Simulation summary

compound	system	functional	max. WBI(Ce–OH2)
[Ce(C2H4NO2)2(OH)(H2O)3](aq)	dodecahedral, doublet, ligand bound by 2 amine N and 2 carboxyl O; ligand, in any protonation state: glycinate	ωB97M-V/SMD//B3LYP-D4 with no outer waters	0.27